Computed values

Compound, Symmetry, Functional, Magnetic moment [μB per atom]
BiVAs2Cl2, Pm, HSEsol, 0.3